At the vdW-DF-cx level, the (100) surface of BaAg2SiSe2Te2 in C2 (7.3 Å film) (remark: doubtful: it includes the strain energy of another functional's geometry) shows a surface energy of 0.37 J/m2.

At the HSE12s level, the (010) surface plane of monoclinic Sc$_{6}$GeS$_{5}$ in C2/m (5.5 Å thick film) (remark: doubtful: it includes the strain energy of another functional's geometry) shows a surface energy of 1.07 J/m2.

At the SG4 level, trigonal Y$_{3}$C$_{2}$ in P$\bar{3}$m1 (remark: doubtful: it includes the strain energy of another functional's geometry) shows an energy of formation of -0.29 eV/atom.

According to DFT-r2SCAN, the Al$_\text{Sb}$ defect in cubic RhGaSb in F$\bar{4}$3m (substitution level 1/8) has a density of states within about 0.4 eV of the Fermi level of 0.433 states/eV per atom.

According to DFT-HSE06, the (010) surface of InBiTe in Pnma (6.7 Å film) has an ionization energy of 4.60 eV.

At the vdW-DF3-opt2 level, 1T-NbS2 in P-3m1 shows a density of states within about 0.4 eV of the Fermi level of 0.537 states/eV per atom.

According to HISS, the (11-20) surface of CsSrBiBr6 in P312 (11.5 Å film) has an electron affinity of 3.57 eV.

At the DFT-r2SCAN level, the (001) surface plane of monoclinic Ge$_{2}$Si in P2$_{1}$ (H-terminated 11.7 Å slab) shows a surface energy relative to the bulk and H2 molecules of 0.337 J/m².

At the DFT-HSE06 level, the (10$\bar{1}$0) surface plane of trigonal Mn$_{2}$AlO$_{6}$ in P$\bar{3}$1m (12.2 Å thick film) shows a net moment of 0.56 μB/atom.

At the vdW-DF2 level, the (010) surface plane of monoclinic In$_{2}$Ga$_{3}$As$_{3}$Sb$_{2}$ in Cm (8.5 Å thick film) shows an electron affinity of 4.27 eV.

According to DFT-PBEsol, a (110) film of NbNi$_{2}$Sn (with a thickness of about 11 Å) has a work function of 4.62 eV.

According to TASK, the (001) surface of Na2AgCl3 in I4/mmm (8.3 Å film) has a calculated band gap of 3.74 eV.

At the DFT-PBEsol level, the (001) surface of Sc4FeGa in C2/c (10.6 Å film) shows a surface energy of 1.58 J/m2.

According to DFT-PBEsol, the P$_\text{O}$ defect in tetragonal PdO (substitution level 1/16) has a substitution energy of 0.80 eV.

At the optPBE-vdW level, the Zn$_\text{Pd}$ defect (site 1 of 4) in tetragonal YNb$_{2}$Pd$_{9}$ in I4/mmm (substitution level 1/18) shows a density of states within about 0.4 eV of the Fermi level of 0.474 states/eV per atom.

According to DFT-HSE06, the Bi$_\text{Sn}$ defect in tetragonal RhSn$_{2}$ in I4/mcm (substitution level 1/16) has a density of states within about 0.4 eV of the Fermi level of 0.308 states/eV per atom.

At the DFT-r2SCAN level, the F$_\text{O}$ defect (site 2 of 8) in monoclinic Ga$_{3}$AlSiO$_{8}$ in Cm (substitution level 1/16) shows a lattice constant a of 12.34 Å, a lattice constant b of 2.919 Å, a lattice constant c of 9.321 Å, a mean distance from the doped site to its 3 nearest neighbours of 1.992 Å and a change in volume per atom of 3.004 %.

According to HISS, cubic V$_{6}$RhGa in Pm$\bar{3}$ has a density of states within about 0.4 eV of the Fermi level of 0.659 states/eV per atom.

At the DFT-r2SCAN level, orthorhombic TiW$_{5}$AlCu in Pmm2 shows a density of 14.51 g/cm³, a mean distance to the nearest neighbour of 2.531 Å, a mean distance from Al to its 12 nearest neighbours of 2.763 Å and a mean distance from Cu to its 12 nearest neighbours of 2.768 Å.

According to DFT-PBEsol, the Al$_\text{Zn}$ defect (site 1 of 4) in trigonal Ti$_{3}$NbZn$_{8}$ in P3m1 (substitution level 1/24) has a substitution energy of -0.36 eV.

At the optPBE-vdW level, ZrTi2Pd3GeSi2 in Cm (remark: doubtful) shows a mean electron mass of 1.03 m_e.

At the DFT-r2SCAN level, the (100) surface of In2GaAs3 in Cmc21 (8.2 Å film) shows a surface energy of 0.51 J/m2.

According to r2SCAN+rVV10, the Hf$_\text{Pb}$ defect (6-fold site) in tetragonal Pb$_{3}$O$_{4}$ in P4$_{2}$/mbc (substitution level 1/12) has a substitution energy of -7.83 eV.

At the PET-OMat-S (machine-learned potential) level, the B$_\text{C}$ defect in orthorhombic SrCO$_{3}$ in Imm2 (substitution level 1/8) shows a substitution energy of -1.37 eV.